Simulation summary

1. Ge3 O4 Se4 Si1 (space group #81): r2SCAN meta-GGA magnetization M 0.00 μB/atom
2. Al2 Ge4 O11 (space group #2): r2SCAN+D4 mass per unit volume 3.77 g/cc, decomposition energy (negative if stable) 99 meV atom⁻¹
3. Be2 S1 Se1 (space group #122): r2SCAN+rVV10 cell volume per atom 15.6 A^3/atom
4. BaLa2GeTe2 (space group P-3m1): HSE06 hybrid DFT cell volume per atom 35.9 A^3/atom
5. O4 Sb1 Ta1 (space group #15): r2SCANh, of the electrons alone, at long wavelengths n_max − n_min 0.175, refractive index n 2.279 [lab value: O4 Sb1 Ta1 (stibiotantalite, Pna21): size of the birefringence 0.08 (single crystal, at 589 nm), refractive index 2.37 (at 589 nm, least principal value)]
6. ScTa2N3 (space group P63/mmc): r2SCAN meta-GGA formation energy from the elements -1.69 eV per atom
7. Au1 Ba1 Bi4 Cu2 La1 Th1 (space group #9): r2SCAN meta-GGA mass per unit volume 10.18 g/cc, decomposition energy (negative if stable) 52 meV atom⁻¹, atomisation energy per atom 3.92 eV per atom
8. Br1 C1 Y1 (space group #12), spin-orbit: if heavy: linear response in r2SCAN λ 0.72